We ran r2SCAN on Ba4RhAg2 (C2/m, #12) and found that its B_0 is 20 GPa.

We ran r2SCAN+U+rVV10 shifted to the HSE06 gap on LiMnBr4 (P-1, #2) and found that its RI at 589 nm (vibration direction 29° from b) is 1.78, its refractive index at 589 nm in a direction 25° from the a axis is 2.02 and its refractive index at 589 nm at 35° to the c axis is 3.06.

We ran HSE06 on NaSr2WO6 (P21/c, #14) and found that its size of the largest magnetic moment inside any oxygen atomic sphere is 0.26 μ_B.

When RuIrGe2 (Pmc21, #26) is calculated with r2SCAN, the EFG tensor eigenvalue V_zz for Ru is 5.40 ×10²¹ V/m², the η of the EFG at Ru is 0.86, the absolute value of the nuclear quadrupole coupling constant of ruthenium is 60.0 MHz and the max. NQR freq. (Ru) is 16.2 MHz.

We ran r2SCAN on Sc3Pt2Zn (P-3m1, #164) and found that its optical absorption per unit volume of a small spherical particle in water between 400 and 700 nm is 26 μm²/μm³ and its optical absorption per unit volume of a small spherical particle in water between 700 and 1350 nm is 6.1 μm²/μm³.

When Sc2PtAg (Fm-3m, #225) is calculated with r2SCAN, the ε_2^inter(3 eV) is 6.1 and the ε_2^inter(5 eV) is 9.3.

When VRuB (P-62m, #189) is calculated with r2SCAN, the reflectivity (450 nm) is 60 %, the reflectivity (550 nm) is 59 %, the reflectivity (633 nm) is 55 % and the reflectivity (650 nm) is 55 %.

We ran r2SCAN+U on CaNiF6 (R-3, #148) and found that its density of states effective mass for electrons is 17 m_e, its N_c at 300 K is 1.8e+21 cm⁻³, its energy separation to the next conduction band is 0.00 eV, its hole mass is 6.1 m_e, its m_h* (DOS) is 15 m_e and its effective DOS N_v (T = 300 K) is 1.5e+21 cm⁻³.